Calculated properties

When the (111) surface of ScRu2Al (P4/mmm) is calculated with r2SCAN, the work function is 4.34 eV.

We ran r2SCAN on the (210) surface of B2 IrAl (Pm-3m) and found that its work function is 4.59 eV.

We ran r2SCAN on a (101)-oriented orthorhombic Sc₃RuSi₃ surface (Pnma, #62) and found that its work function is 3.58 eV.

When a (011̄5)-oriented rhombohedral ScFeCo₂ surface (R3̄m, #166) is calculated with r2SCAN, the work function is 3.78 eV.

When a (101̄0)-oriented trigonal LiSc₃Ru₂ surface (P3̄m1, #164) is calculated with r2SCAN, the work function is 2.98 eV.

We ran r2SCAN on the (311) surface of Mn2Pd5Au5 (C2/m) and found that its work function is 4.89 eV.

We ran r2SCAN on a (210)-oriented A15 Nb₃Ga surface (Pm3̄n, #223) and found that its work function is 4.11 eV.

We ran r2SCAN on the (0001) surface of NiAsO3 (P-31m) and found that its work function is 5.77 eV.